Q: What does r2SCAN give for an O atom (bonded to 1 In and 3 Zn; 2.69 Å from the defect) at an O vacancy holding two H (charge +2; as one H on metal and a hydroxyl; the missing O was bonded to 2 In, 1 Ga and 1 Zn; nearest metals Ga at 1.7 Å, Zn at 2.2 Å, In at 2.3 Å, In at 2.3 Å and In at 3.7 Å) in non-crystalline InGaZnO$_4$ formed by cooling at 270 kelvin per picosecond (remark: such values missed their lab check; a learned potential made the glass)?
A: The ¹⁷O quadrupolar coupling constant C_Q is 3.04 MHz and the EFG asymmetry parameter η is 0.17.